Relaxed structures from a DFT study of these cases:
- the sublimation Ti2(iPr-amd)2Cl6(s) → Ti2(iPr-amd)2Cl6(g); molecular crystal
- the sublimation 1/2 Ti2(iPr-amd)2Cl6(s) → TiC8Cl3H17N2(g); molecular crystal
- gaseous Ti2(iPr-amd)2Cl6 in the saturated vapor over solid Ti2(iPr-amd)2Cl6; molecular crystal
- gaseous TiC8Cl3H17N2 in the saturated vapor over solid Ti2(iPr-amd)2Cl6; molecular crystal
- gaseous TiC8Cl3H17N2, the monomer of Ti2(iPr-amd)2Cl6

They can include metastable forms, forms that only their symmetry keeps from distorting, and reference structures, such as a clean host or a free molecule. Many lattices were held, and may come from another functional.

The crystal (TiC8Cl3H17N2), relaxed in rev-vdW-DF2 with the lattice free:
{"group": "P2_1/c", "cell": {"a": 10.786, "b": 10.563, "c": 14.997, "beta": 130.28}, "sites": [["C", "4e", 0.1135, 0.646, 0.2693], ["C", "4e", 0.1533, 0.1188, 0.2789], ["C", "4e", 0.2105, 0.6516, 0.3986], ["C", "4e", 0.2245, 0.5148, 0.8059], ["C", "4e", 0.2859, 0.2206, 0.3397], ["C", "4e", 0.343, 0.6787, 0.2727], ["C", "4e", 0.3583, 0.732, 0.1856], ["C", "4e", 0.4474, 0.5598, 0.334], ["Cl", "4e", 0.0005, 0.099, 0.5773], ["Cl", "4e", 0.0871, 0.1505, 0.9885], ["Cl", "4e", 0.3282, 0.0905, 0.5713], ["H", "4e", 0.076, 0.1337, 0.1837], ["H", "4e", 0.1268, 0.586, 0.7593], ["H", "4e", 0.1593, 0.7227, 0.4205], ["H", "4e", 0.2047, 0.5592, 0.4302], ["H", "4e", 0.2325, 0.1842, 0.8209], ["H", "4e", 0.2813, 0.6834, 0.6415], ["H", "4e", 0.295, 0.5236, 0.7765], ["H", "4e", 0.3057, 0.5341, 0.9005], ["H", "4e", 0.3227, 0.6608, 0.1192], ["H", "4e", 0.3382, 0.675, 0.4451], ["H", "4e", 0.3526, 0.2157, 0.3072], ["H", "4e", 0.3724, 0.2061, 0.435], ["H", "4e", 0.3863, 0.7475, 0.8397], ["H", "4e", 0.4066, 0.0159, 0.7698], ["H", "4e", 0.4246, 0.0821, 0.1213], ["H", "4e", 0.4401, 0.524, 0.3995], ["H", "4e", 0.4852, 0.7405, 0.7326], ["N", "4e", 0.0498, 0.1324, 0.3098], ["N", "4e", 0.1719, 0.6536, 0.2137], ["Ti", "4e", 0.0598, 0.14, 0.4482]]}

A free molecule (16 C, 6 Cl, 34 H, 4 N and 2 Ti atoms), relaxed in rev-vdW-DF2:
62
pbc="F F F"
H -2.038 3.91 0.629
H -3.617 4.266 1.388
H -3.296 2.651 0.697
H -3.887 1.585 3.029
H -4.204 3.224 3.664
H -3.022 2.159 4.477
H 1.938 -1.073 3.38
H 3.628 -0.507 3.29
H 2.668 -0.684 1.798
H 3.088 1.776 1.164
H 4.144 1.888 2.601
H 2.82 3.062 2.369
H 2.038 -3.91 -0.629
H 3.617 -4.266 -1.388
H 3.296 -2.651 -0.697
H 3.887 -1.585 -3.029
H 4.204 -3.224 -3.664
H 3.022 -2.159 -4.477
H -1.938 1.073 -3.38
H -3.628 0.507 -3.29
H -2.668 0.684 -1.798
H -3.088 -1.776 -1.164
H -4.144 -1.888 -2.601
H -2.82 -3.062 -2.369
H 1.388 3.186 4.276
H -0.335 3.463 4.649
H 0.424 4.296 3.276
H -1.388 -3.186 -4.276
H 0.335 -3.463 -4.649
H -0.424 -4.296 -3.276
H -1.892 3.918 3.11
H 2.203 1.313 4.077
H 1.892 -3.918 -3.11
H -2.203 -1.313 -4.077
Cl -2.968 -0.063 0.969
Cl -1.05 -1.08 3.562
Cl 2.968 0.063 -0.969
Cl 1.05 1.08 -3.562
Cl -0.269 1.483 -0.456
Cl 0.269 -1.483 0.456
N -1.239 2.058 2.44
N 0.796 1.23 2.527
N 1.239 -2.058 -2.44
N -0.796 -1.23 -2.527
C -2.848 3.491 1.244
C -3.424 2.464 3.499
C 2.623 -0.392 2.856
C 3.111 2.008 2.239
C 2.848 -3.491 -1.244
C 3.424 -2.464 -3.499
C -2.623 0.392 -2.856
C -3.111 -2.008 -2.239
C 0.399 3.349 3.838
C -0.399 -3.349 -3.838
C -2.318 3.032 2.606
C 2.174 1.06 2.998
C 2.318 -3.032 -2.606
C -2.174 -1.06 -2.998
C 0.005 2.221 2.928
C -0.005 -2.221 -2.928
Ti -0.854 0.197 1.733
Ti 0.854 -0.197 -1.733

A free molecule (8 C, 3 Cl, 17 H, 2 N and 1 Ti atoms), relaxed in rev-vdW-DF2:
31
pbc="F F F"
H 1.768 2.686 -0.035
H 2.742 2.939 -1.509
H 3.177 1.643 -0.36
H 3.044 -0.08 -2.347
H 2.582 1.248 -3.446
H 1.529 -0.185 -3.281
H -2.093 -3.044 0.588
H -3.129 -2.631 1.983
H -1.367 -2.81 2.2
H -1.255 -0.414 3.199
H -3.026 -0.277 2.998
H -1.947 0.951 2.285
H -2.377 1.228 -0.198
H -1.567 1.322 -1.784
H -1.005 2.34 -0.445
H 0.623 1.777 -2.057
H -2.794 -0.657 0.545
Cl 3.48 -1.076 0.167
Cl 0.947 -3.326 -0.583
Cl 1.318 -1.647 2.691
N 0.837 0.214 -0.701
N -0.708 -0.743 0.525
C 2.337 2.175 -0.828
C 2.196 0.5 -2.736
C -2.15 -2.453 1.514
C -2.055 -0.123 2.503
C -1.409 1.348 -0.694
C 1.446 1.197 -1.6
C -1.974 -0.963 1.223
C -0.442 0.275 -0.285
Ti 1.272 -1.413 0.467

A free molecule (8 C, 3 Cl, 17 H, 2 N and 1 Ti atoms), relaxed in rev-vdW-DF2:
31
pbc="F F F"
H 0.416 2.865 -2.179
H -1.215 3.349 -2.72
H -0.478 1.845 -3.337
H -2.564 0.493 -2.47
H -3.272 2.031 -1.901
H -3.052 0.673 -0.764
H -0.707 -1.683 2.569
H 0.619 -2.604 3.327
H 0.058 -3.029 1.685
H 2.502 -2.771 0.83
H 3.024 -2.315 2.474
H 3.353 -1.227 1.096
H -0.175 2.256 1.503
H -0.198 0.813 2.55
H -1.63 1.245 1.578
H -1.306 2.427 -0.443
H 1.462 -0.412 2.491
Cl 2.771 -0.514 -2.076
Cl -0.375 -0.892 -3.51
Cl 0.406 -3.2 -1.182
N -0.329 0.636 -0.85
N 0.794 -0.647 0.527
C -0.582 2.49 -2.453
C -2.609 1.196 -1.626
C 0.249 -2.195 2.375
C 2.623 -1.928 1.526
C -0.53 1.218 1.588
C -1.21 1.721 -1.289
C 1.282 -1.235 1.773
C -0.02 0.4 0.437
Ti 0.694 -1.007 -1.528
